DFT results

We ran DFT (PBEsol) on the Zn_Ga defect (site 1 of 4) in ordered GaP0.25As0.75 (R3m) (6.25% Zn substitution) and found that its lattice constant a is 3.952 Å, its lattice constant c is 38.92 Å, its mean distance from the doped site to its 4 nearest neighbours is 2.407 Å and its change in volume per atom is -0.318 %.
We ran DFT (PBE) on Rb2HfI2Cl4 (I4/mmm) and found that its volume is 37.1 Å³/atom.
We ran DFT-LDA on the B_Si defect (next to 1 Ge and 3 Si) in ordered Ge0.25Si0.75 (P2/m) (1 of 24 replaced) and found that its substitution energy is 0.77 eV.
We ran DFT (PBE) on CsCuCl2Br(100) surface (Cmcm) (t_film = 7.2 Å) and found that its calculated band gap is 0.00 eV.
When the neutral Se_Cd defect (next to 3 Se and 1 Te) in Cd3Se2Te (Cmc21) (supercell size: 36 atoms) is calculated with HSE06@PBE, the calculated widest gap near the Fermi level is 1.473 eV and the calculated gap between filled and empty levels is 1.473 eV.
When the (010) surface of TiSi (Cmmm) (12.6 Å film) is calculated with r²SCAN+rVV10, the calculated band gap is 0.00 eV. In experiments on bulk TiSi (Pnma), the band gap is 0 eV (metallic, no gap).
We ran DFT (PBEsol) on the (10-11) surface of R8 Si (R-3) (19.8 Å film, hydrogen-capped) (remark: doubtful: it includes the strain energy of another functional's geometry) and found that its surface energy relative to the bulk and H2 molecules is 0.181 J/m².
When a neutral Hf vacancy in Rb2Hf2O5 (P4/mmm) (36-atom cell) is calculated with DFT (PBEsol) (remark: doubtful: the moment doesn't fit the electron count, so bands are partly filled on this k-mesh), the net spin moment of the cell is 3.778 μB and the largest spin moment on one atom is 0.460 μB.
When the neutral Si_i defect in Al8C3Si3 (P1) (28-atom cell, μ_i = μ_i(pure element)) is calculated with PW91 (remark: doubtful: it includes the strain energy of another functional's geometry), the defect formation energy is 0.93 eV.
When ordered Ag5PS4I0.5Cl1.5 (Cm) is calculated with DFT (PBEsol), the calculated band gap is 1.21 eV.
We ran DFT (PBEsol) on VMnAlB2(010) surface (Amm2) (t_film = 8.7 Å) (remark: doubtful) and found that its density of states within about 0.2 eV of the Fermi level is 0.764 states/eV per atom.
When a 2D slab of ordered Sn0.5Ge0.5Se2 (P2/m) (2 layers thick) is calculated with PBE+D3(BJ), the ionization energy is 5.49 eV.
We ran vdW-DF-cx on a 2D slab of SnBiSbTe4 (R3m) (layer count 1) (remark: doubtful) and found that its electron affinity is 4.24 eV.
When the In_Si defect in kalsilite KAlSiO4 (P31c) (1 of 6 replaced) is calculated with revTPSS, the net spin moment of the cell is 1 μB and the largest spin moment on one atom is 0.130 μB.
When ordered In0.8Al0.2P0.4As0.6 (I-4m2) is calculated with PET-MAD-S 1.6 (machine-learned potential) (remark: without LO-TO splitting), the top optical phonon is 363 cm-1.
When BaZnPF(100) surface (P4/nmm) (t_film = 4.2 Å) is calculated with HSE06@PBE, the calculated smallest direct gap is 1.943 eV.
We ran DFT-LDA on a (0001) slab of trisilicon tetranitride (slab thickness of about 7 Å) and found that its lattice constant a is 7.577 Å, its mean distance to the nearest neighbour is 1.672 Å and its height between the outermost atoms is 6.367 Å.
We ran DFT (PBE) on yttrium orthoniobate (P2/c) (remark: doubtful: it includes the strain energy of another functional's geometry) and found that its energy of formation is -3.15 eV/atom.
When ordered Si0.5Ge0.5(001) surface (C2/m) (13.4 Å slab, dangling bonds saturated with H) is calculated with DFT (PBEsol), the electron affinity is 3.80 eV.
When Hf2Zr2C3N(11-20) surface (R-3m) (t_film = 6.5 Å) is calculated with DFT (PBEsol), the density of states within about 0.2 eV of the Fermi level is 0.340 states/eV per atom.
When a (110) film of CoTi (about 8 Å thick, with Ga for the outermost Ti) is calculated with DFT (PBE), the net moment is 0.25 μB/atom.
We ran MACE-MPA-0 (machine-learned potential) on the In_Mg defect in Mg2Pt3O8 (R-3m) (1 of 4 replaced) and found that its substitution energy is 2.30 eV.
When barium monosilicide(100) surface (Cmcm) (t_film = 9.9 Å) is calculated with optB88-vdW (remark: doubtful: it includes the strain energy of another functional's geometry), the surface energy is 1.05 J/m2.
When copper silver sulfide(010) surface (Cmcm) (t_film = 10.1 Å) is calculated with vdW-DF-cx, the electron affinity is 4.54 eV.
We ran DFT (PBEsol) on a (100) film of Mn2As (about 7 Å thick, with Cu for the outermost Mn) and found that its density of states within about 0.2 eV of the Fermi level is 0.680 states/eV per atom, its spin polarisation near the Fermi level is 8.79 % and its largest spin moment on one atom is 3.244 μB.
We ran DFT-LDA on the (110) surface of thortveitite (scandium pyrosilicate) (C2/m) (t_film = 10.1 Å) and found that its calculated smallest direct gap is 4.354 eV.
When the neutral Va_Zn defect in wurtzite zinc(II) oxide (supercell size: 36 atoms) is calculated with DFT (PBE) (remark: doubtful: the moment doesn't fit the electron count, so bands are partly filled on this k-mesh), the net spin moment of the cell is 1.828 μB and the largest spin moment on one atom is 0.212 μB.
When Fe2CoPd (P4/mmm) is calculated with EAM (force field), the elastic constant C44 is 98.23 GPa.
We ran WC on Nb4InC3 (P63/mmc) and found that its density of states within about 0.4 eV of the Fermi level is 0.272 states/eV per atom.
We ran DFT (PBE) on aluminium diboride(11-20) surface (P6/mmm) (t_film = 7.5 Å) and found that its work function is 4.88 eV.
We ran GFN1-xTB (tight binding) on AlGa3P4 (P-43m) and found that its highest zone-centre vibration of the computed cell is 361.0 cm⁻¹ and its energy of mixing from AlP and GaP in the F-43m structure is -34.48 meV/atom.
When L10 iron palladium(110) surface (t_film = 9.6 Å) is calculated with AM05, the density of states within about 0.2 eV of the Fermi level is 0.901 states/eV per atom, the spin polarisation near the Fermi level is -68.51 % and the largest spin moment on one atom is 3.195 μB.